Calculated properties

(0001)-oriented wurtzite Al₀.₆₇Sc₀.₃₃N between short-circuited titanium-terminated TiN(111) electrodes, 8 ML (cation planes), minority cation in zigzag chains, rocksalt TiN strained in-plane to the film, sharp interfaces, single domain, interfacial metal layer of the top electrode replaced by W, P pointing away from the top interface by TASK on r2SCAN+rVV10 geometries (remark: not checked against measurements; the electrode is strained by up to 5.6%; an electrode reconstructed) => out-of-plane electric field in the film (negative if it opposes the polarization) 6.0 MV/cm
a shorted capacitor of wurtzite Al0.67Sc0.33N (0001) between Pt(111) electrodes, 8 cation planes thick, ordered alloy with zigzag chains of the rarer cation, fcc Pt strained to fit the film, abrupt single-domain model, with W in place of the metal of the electrode's first plane at its top interface, polarized toward the top interface by PBEsol on r2SCAN+rVV10 geometries (remark: not checked against measurements; an electrode reconstructed) => out-of-plane electric field in the film (negative if it opposes the polarization) -1.4 MV/cm